Simulation summary

crystal & system & functional & result \\
\hline
the first transition state in the aqueous oxidation of the Ge-Ge bond of Ge(OH)3-GeH3 (a cluster model of germanium) by peracetic acid with HF & 3 further explicit waters, etchant at 1 mol/L, its parts already together, multistep oxidation; at this point: Ge-F forms & ωB97M-V/SMD//B3LYP-D4 & Ge-Ge Wiberg bond order (bond to the leaving group) 0.92; intrinsic atomic orbital (IAO) charge on the Ge center 1.32 e; IAO-derived partial atomic charge on the Ge being displaced 0.33 e; Wiberg index for the partially formed Ge-F bond 0.07 \\
first intermediate in the aqueous cleavage of the Ge-Ge bond of Ge(OH)3-GeH3 (a cluster model of germanium) by water (helped by NH3) & 3 further explicit waters, etchant at 1 mol/L, associative path; at this point: adduct & ωB97M-V/SMD//B3LYP-D4 & Ge-Ge Wiberg bond order (bond to the leaving group) 0.88; intrinsic atomic orbital (IAO) charge on the Ge center 1.34 e; IAO-derived partial atomic charge on the Ge being displaced 0.20 e \\